RPBE run on cubic HfNb2Re [No. 225], (1 1 0) facet finished: adsorption energy of H by RPBE = -0.77 eV
RPBE run on orthorhombic Sc7Ga2Te2 [No. 44], (0 1 0) facet finished: adsorption energy of H by RPBE = -1.13 eV
RPBE run on orthorhombic CaNiIn2 [No. 63], (0 1 0) facet finished: adsorption energy of H by RPBE = 0.02 eV, adsorption energy of OH by RPBE = -1.37 eV, adsorption energy of H less that of OH by RPBE = 1.39 eV
RPBE run on monoclinic Fe5B2 [No. 15], (5 1 0) facet, slab: large finished: adsorption energy of H by RPBE = -0.66 eV, adsorption energy of CH3 by RPBE = 0.35 eV, adsorption energy of H less that of CH3 by RPBE = -1.00 eV
RPBE run on B20-type manganese monogermanide, (1 1 0) facet finished: adsorption energy of H by RPBE = -0.12 eV, adsorption energy of N by RPBE = -0.32 eV, adsorption energy of H less that of N by RPBE = 0.20 eV
RPBE run on Fe2VSi [Fm-3m], (110) surface finished: adsorption energy of H by RPBE = -0.73 eV, adsorption energy of S by RPBE = -2.51 eV, adsorption energy of H less that of S by RPBE = 1.78 eV
RPBE run on tetragonal La2Pt4ZnSi3 [No. 115], (1 1 2) facet finished: adsorption energy of H by RPBE = -0.28 eV
RPBE run on tetragonal TaPd [No. 129], (0 0 1) facet finished: adsorption energy of H by RPBE = -0.11 eV
RPBE run on rhombohedral InAlAs2 [No. 160], (11-20) facet (remark: relaxed again to a volume 10% larger than its try's) finished: adsorption energy of H by RPBE = 0.57 eV
RPBE run on eta-Ti4Cu2O, (1 1 1) facet finished: adsorption energy of H by RPBE = -0.99 eV
RPBE run on monoclinic Y2GaSn [No. 11], (1 0 -1) facet finished: adsorption energy of H by RPBE = -0.19 eV, adsorption energy of OH by RPBE = -1.44 eV, adsorption energy of H less that of OH by RPBE = 1.25 eV
RPBE run on rhombohedral Ce2Zn17 [No. 166], (0001) facet finished: adsorption energy of H by RPBE = -0.17 eV, adsorption energy of S by RPBE = -2.13 eV, adsorption energy of H less that of S by RPBE = 1.96 eV
RPBE run on tetragonal LuCu2Si2 [No. 139], (0 0 1) facet, slab: large finished: adsorption energy of H by RPBE = -0.229 eV
RPBE run on monoclinic ZnInGeAs3 [No. 8] (remark: −0.27 eV on another face) finished: adsorption energy of H by RPBE = 0.30 eV
RPBE run on trigonal ZrCu2P2 [No. 164], (10-11) facet finished: adsorption energy of H by RPBE = 0.75 eV, adsorption energy of Cl by RPBE = -0.92 eV, adsorption energy of H less that of Cl by RPBE = 1.66 eV
RPBE run on NaCu2S2 [P-3m1], (10-11) surface finished: adsorption energy of H by RPBE = -0.19 eV, adsorption energy of Cl by RPBE = 0.09 eV, adsorption energy of H less that of Cl by RPBE = -0.28 eV